Simulation summary

r2SCAN+rVV10 predicts that a sheet of alpha-MoO3 (1 layer) has an IP of 8.85 eV. As measured, MoO3 (Pnma) has an ionisation energy of 9.5 eV. RPBE gives Mo2N(11-20) in No. 166 (7.2 Å film) a mean density of states in a window of roughly ±0.2 eV centred on E_F of 0.858 states/eV per atom. PET-OMAD-S (machine-learned potential) gives a sheet of Mo3TeSe5 an E_f of -0.62 eV/atom. PET-OMAD-S (machine-learned potential) predicts that PtPd2Ni3Si3(010) in No. 38 (15.9 Å film) has a specific surface energy of 1.95 J/m2.